Calculated properties

formula, case, method, remark, harmonic wavenumber [cm-1]
α-cristobalite SiO2(101) with 4.9 single silanols per nm², "band of the O-H stretch of weakly hydrogen-bonded OH bonded to Si (the higher in wavenumber of 2 such; one mode per cell) at the reacting site before the step O-MoCl4* + H2O → O-MoCl3(OH)* + HCl (earlier: MoCl5 binds at O-H and loses Cl as HCl), 1.6 nm² cell", PBEsol, such values missed their lab check in r2SCAN+rVV10, 3494